DFT results

Within r2SCANh, ε-TeI4 (structure from r2SCAN with the rVV10 vdW correction) is found to have a theoretical E_gap of 2.27 eV. In experiments on K (Im-3m), a = 5.334 Å (bcc). bcc K was studied in PBE0, where its unit-cell parameter a equals 5.329 Å. Within HSE06, EuZn2P2 (P-3m1) is found to have a theoretical E_gap of 0.67 eV. rhombohedral CrBr3 was studied in PBE, where its maximum phonon frequency at Γ with the non-analytical term correction equals 295 cm⁻¹.